compound & space group & case & functional & remark & result \\
\hline
FeTi2S4 & Fd-3m & at 2 GPa & PET-OMat-S (machine-learned potential) & - & mean atomic volume 17.5 Å3/atom \\
Bi2Sn2Mg & Cmc2_1, No. 36 & - & r2SCAN-L & doubtful: it includes the strain energy of another functional's geometry & heat of formation 0.04 eV atom⁻¹ \\